Computed values

linear response in r2SCAN gives rock-salt VC (Fm-3m) (spin-orbit: if heavy) an electron-phonon coupling constant λ of 0.98.